Calculated properties

compound	space group	case	theory	remark	strain energy [meV per atom]	average in-plane stress (tensile positive) [GPa]
monoclinic C6Br6	P2_1/c, #14	-1.5% biaxial strain in the (100) plane	CHGNet 0.3.0+D3(BJ) (machine-learned potential)	doubtful: it relaxed to a cell whose proportions differ from the given one's by over 8%	0.385	-0.210
orthorhombic Sr2TaNO3	Immm, #71	+3% biaxial strain in the (001) plane	PBEsol	-	23.38	8.323
tetragonal Sc4FeAl3	P4/mmm, #123	+2.4% biaxial strain in the (001) plane	PET-OMat-S (machine-learned potential)	-	5.391	1.779
A15 V3Co	-	+1% biaxial strain in the (110) plane	PET-OMat-S (machine-learned potential)	-	2.613	3.297